DFT results

At the r²SCAN+rVV10 level, NaHg2O2I in No. 180 shows an energy of formation of -0.84 eV/atom.
According to r2SCAN, LaSbOSe2 in Pmn21 has an energy of formation of -1.87 eV/atom.